DFT results

MgC2 (C2/m) | r2SCAN | atomic volume: 12.0 Å³ per atom